Calculated properties

1. α-cristobalite SiO₂(101) slab bearing 4.9 single silanols (≡Si-OH) per square nanometer of surface, band of the O-H stretch of weakly hydrogen-bonded OH bonded to In and Si (one mode per cell) at the reacting site after the step O-SiMe3* + InMe3 → O-InMe2* + SiMe4 (earlier: SiMe3(NMe2) binds at O-H and loses NMe2 as HNMe2), 1.6 nm² cell: PBEsol (remark: not checked against measurements; another conformer than in r2SCAN+rVV10; the product may have lower forms) infrared intensity per cell for polarization perpendicular to the surface 1.9 km/mol